First-principles data

Na2PtC2 (No. 164) | perturbation theory (r2SCAN) | electronic relative permittivity εel provided to AMSET 9.5